Simulation summary

r²SCAN molecular dynamics predicts that one impact of a neutral 25 eV Ar atom on α-cristobalite SiO₂(101) bearing 4.9 single silanols per nm² plus 2.5 added HCl per nm² (incident along the normal, aimed at a point 0.1 Å from the highest Si atom, on a line that passes 1.16 Å from H 0.5 Å above the top and 0.81 Å from O 0.1 Å below the top, slab at 0 K) (remark: the total energy wasn't well conserved; one trajectory, not a mean) has a greatest recoil energy of any of the slab's Si atoms of 1.90 eV, a greatest recoil energy of any of the slab's O atoms of 9.93 eV, a greatest recoil energy of any of the slab's Cl atoms of 0.50 eV and a greatest recoil energy of any of the slab's H atoms of 0.78 eV.